Ti3NbN4 (Pm-3m) was studied in r²SCAN, where its 300 K resistivity of 8-nm-wide square nanowires from r2SCAN, corrected for spin-orbit interaction where applicable equals 30.2 μΩ·cm, its Drude relaxation time at 300 K (r2SCAN, with any spin-orbit correction) equals 2.7 fs, its ρph(77 K) from Ziman's formula (r2SCAN, with any SOC correction) equals 3.21 μΩ·cm, its r²SCAN intraband plasma frequency with spin-orbit coupling correction, if any equals 8.38 eV, its temperature coefficient of the phonon-limited resistivity at 300 K (r2SCAN, with any spin-orbit correction) equals 0.391 % per K and its resistivity anisotropy ρ_max/ρ_min (r2SCAN, with any spin-orbit correction) equals 1.00.
Within GGA-PBEsol, a (111)-oriented surface of cubic VRu3 (Pm-3m) is found to have an E_vac − EF of 4.89 eV.
Within r²SCAN, a (10-10)-oriented surface of hexagonal W2OsN (P-6m2) is found to have a surface energy per unit area of 2.58 J m-2.
Within r²SCAN, monoclinic BaZnI4 (P2_1/c) is found to have a ρ of 4.56 g/cm³, an energy above the lowest-energy combination of other phases of 35 meV/atom and a cohesive energy of the solid of 2.79 eV atom⁻¹.
rhombohedral Ba7Hf(BO3)6 (R-3) was studied in r²SCAN, where its average volume per atom equals 15.1 Å³ per atom.
A (10-13)-oriented surface of hexagonal VPt3 (P6_3/mmc) was studied in r²SCAN, where its E_vac − EF equals 4.92 eV.
tetragonal SiTe4 (P-4) was studied in r2SCAN+rVV10, where its formation energy equals 0.06 eV atom⁻¹.
hexagonal SrNb2CN2 (P6_3/mmc) was studied in r²SCAN, where its average volume per atom equals 12.5 Å³ per atom.